Rh2O3(III)-type indium sesquioxide, +1.5% shear, axes [100] and [001] by r²SCAN (remark: doubtful) → directionally averaged hole effective mass (harmonic mean) 2.462 m_e
Ge4SSe3 in Pm, #6, (001)-plane biaxial strain: -1% by LDA → directionally averaged hole effective mass (harmonic mean) 0.544 m_e, E(ε) − E(0) 1.576 meV/atom, direction-averaged in-plane stress σ_ip (positive for tension) -1.224 GPa
Sn2SSe3 in P-3m1, #164, P = 1.5 GPa by PBE+D3 → directionally averaged hole effective mass (harmonic mean) 0.595 m_e
MgCdZnS3 in P3m1, #156 by PBE → directionally averaged hole effective mass (harmonic mean) 0.519 m_e
thallous chloride (TlCl) in F-43m, #216 by PBEsol → directionally averaged hole effective mass (harmonic mean) 1.556 m_e; vs measured: TlCl (Pm-3m): hole mass = 0.98 m_e (along perpendicular to [100], polaron mass, X point, perpendicular to 100, cyclotron resonance)
Ga2AlP2N in P3m1 by mBJ → directionally averaged hole effective mass (harmonic mean) 0.334 m_e
MgCl2 in P42/mnm, +1% biaxial strain in the (001) plane by PBE+D3 → directionally averaged hole effective mass (harmonic mean) 1.549 m_e, E(ε) − E(0) 0.888 meV/atom, direction-averaged in-plane stress σ_ip (positive for tension) 0.622 GPa
Ti2SnSiO8 in Pmmm, at 16 GPa by vdW-DF-C09 → directionally averaged hole effective mass (harmonic mean) 1.725 m_e